Computed values

a collision-limit estimate on ωB97M-V//PBE0-D3(BJ) with Lindemann falloff predicts that the gas-phase reaction NbOCl3 → NbCl3 + O (remark: not checked against measurements) has a lg(k_upper / s⁻¹) at 300 °C, 100 Pa of N2 of -46.8. harmonic transition-state theory on r²SCAN+rVV10//rev-vdW-DF2 gives the reaction CHCHCHCHCHCHCHCH* + O* → CHCHCHCHCHCHCCH* + OH* on Cu(111) (remark: the same calculation in rev-vdW-DF2 missed its lab check on barriers) a log10 of the forward rate constant in site⁻¹ s⁻¹ at 200 °C and unit coverages of 0.6, a log10 of the forward rate constant in site⁻¹ s⁻¹ at 300 °C and unit coverages of 2.8, a log10 of the forward rate constant in site⁻¹ s⁻¹ at 400 °C and unit coverages of 4.4 and a lg(k_rev/s⁻¹) at 300 °C, site-normalised, unit coverages of 1.4.